First-principles data

Calculations on TiAlPt10P2 [I4/mmm, #139] with N12-SX yield a calculated band-gap energy of 0.00 eV.
Calculations on AgInSeTe [R3m, #160] (under biaxial strain of +1.2% in the (0001) plane) with r2SCAN meta-GGA yield a calculated band-gap energy of 0.00 eV.
Calculations on Pt2Co2GeSi3 [Pm] (+5.4% shear strain between [001] and [010]) with PBEsol+SOC yield a calculated band-gap energy of 0.00 eV.
With HSE06 hybrid DFT, we obtain for PbCN2 [P6_3/mmc, #194] (with the lattice vectors of SnCN2) a calculated band-gap energy of 1.13 eV.
Calculations on B2 TiPd [Pm-3m] (at 2.5 GPa) with DFT-LDA yield a calculated band-gap energy of 0.00 eV.
With SOGGA, we obtain for HfCrAl6 [P4/mmm, #123] (parallel spin alignment) a calculated band-gap energy of 0.00 eV.
With mTASK, we obtain for C5H8NO3PSe [P2_1/c, #14] a calculated band-gap energy of 2.89 eV.
With HSE06 hybrid DFT, we obtain for Cd2PbSiSb4 [I-42m, #121] a calculated band-gap energy of 0.00 eV.